Computed values

At the RPBE//rev-vdW-DF2 level, decomposition of adsorbed CH₃C(CH)CH to adsorbed CH₃CCH and adsorbed CH on the Mo(321) surface shows an activation barrier relative to the adsorbed reactant of 0.84 eV.